{"compound": "Si2N2O", "space_group": "Cmc21", "system": "C on N's site, charge 0, C1 symmetry", "method": "HSE06 at r²SCAN's lattice", "mean distance from C to 3 Si neighbours (for the defect's C) [Å]": 1.806}